DFT results

HfMoS$_{5}$ (space group Pm) by MS2 (remark: doubtful: it includes the strain energy of another functional's geometry) → formation energy -0.6 eV per atom
CrO$_{3}$Pb (space group Pm$\bar{3}$m) by PET-OMat-S (machine-learned potential) (remark: not the ground state) → shear modulus (Hill average) 44.59 GPa, Young's modulus (Hill average) 121.7 GPa, elastic constant C11 167.4 GPa, elastic constant C12 140.6 GPa, elastic constant C44 93.79 GPa, Poisson's ratio (Hill average) 0.364
Co$_{2}$Zr (space group Fd$\bar{3}$m) by LDA → density of states within about 0.2 eV of the Fermi level 1.173 states/eV per atom
AgCl$_{2}$Li (space group R$\bar{3}$m), ε_[1$\bar{1}$00] = +0.8%, uniaxial by PBEsol → volume 18 Å³ per atom
Br$_{4}$GeZn$_{4}$ (space group P$\bar{4}$3m) by PBEsol → density 4.568 g/cm³, mean distance to the nearest neighbour 2.628 Å, lattice constant a 6.194 Å, mean distance from the Zn site to its 5 nearest neighbours 2.719 Å
GeN$_{8}$Si$_{5}$ (space group Pm), ε_[010] = +1%, uniaxial by PBE → theoretical band gap 3.8 eV
gamma-BrCu (space group F$\bar{4}$3m), input structure in space group I$\bar{4}$m2 by PBE+D3(BJ) → formation energy -0.3 eV per atom; vs experiment: formation enthalpy = -24.85 kcal/mol
GaGdMg (space group P$\bar{6}$2m) by PBEsol+U → magnetic moment 2.4 μB per atom
ω-Ti, +3% isotropic strain within the (10$\bar{1}$0) plane by LDA (remark: without LO-TO splitting) → highest zone-center phonon 210 cm⁻¹
AlMo$_{3}$Nb$_{3}$Pt (space group Pmm2), -2.25% isotropic strain within the (100) plane by PBEsol → volume 15 Å³ per atom
GaMgO$_{4}$Sc (space group R3m) by TPSS (remark: doubtful) → hole mass (harmonic mean over directions) 1.462 m_e
layered hexagonal AlN, ε_[0001] = -2.4%, uniaxial by PBEsol → mean electronic relative permittivity 4.638, long-wavelength refractive index (mean over directions) 2.154, birefringence (extraordinary less ordinary index) 0.076; vs experiment: unstrained AlN (P63mc): electronic permittivity = 4.6, refractive index = 2.2